## cubic PbSr6O8 [Fm-3m]
MACE-MPA-0 (machine-learned potential) results
formation energy: -2.55 eV per atom

## Ir4GeSi [P4mm]
PET-OMat-S (machine-learned potential) results
formation energy: -0.08 eV per atom

## tetragonal Zn2GeO4 (zinc germanate) [I-42m]
vdW-DF results
formation energy: -1.72 eV per atom

## Pb2Sn2S3Se [R3m]
MS-PBEl results
formation energy: -0.38 eV per atom

## Sr2TaNbO7 [Cm]
r²SCAN results
formation energy: -3.18 eV per atom

## tetragonal Sc2O [P4/nmm]
r²SCAN results
formation energy: -2.09 eV per atom

## Zr2AuAl3 [R-3m]
HSE06 results
formation energy: -0.67 eV per atom

## BaPdP [P-6m2]
PBEsol results
formation energy: -0.98 eV per atom

## Sr2CdBi2 [Cmc21]
PBEsol+D3 results
remark: doubtful: it includes the strain energy of another functional's geometry
formation energy: -0.74 eV per atom

## trigonal Ge2S2SeTe [P3m1]
HSE06 results
remark: doubtful: it includes the strain energy of another functional's geometry
formation energy: -0.07 eV per atom

## trigonal V2Ta2CN3 [P3m1]
r²SCAN results
formation energy: -1.02 eV per atom

## tetragonal Ru4MoY3 [P4/mmm]
HSE06 results
formation energy: -0.25 eV per atom